First-principles data

## 4H-silicon carbide, interstitial cobalt atom (Co_i), 4H polytype, charge 0, spin 1/2, about Cs symmetry, nucleus: C with 4 Si at 1.88 to 1.89 Å, 4.76 Å from the atom with the most spin, mean of 2 alike
HSE results
remark: this charge is never the stable one
isotropic ¹³C hyperfine coupling a: 4.63 MHz
axial ¹³C hyperfine coupling b (A∥ = a + 2b): 0.96 MHz
net spin on the atom (in its Voronoi cell): 0.007 electrons
net s spin on the atom (in its PAW sphere): 0.001 electrons
net p spin on the atom (in its PAW sphere): 0.004 electrons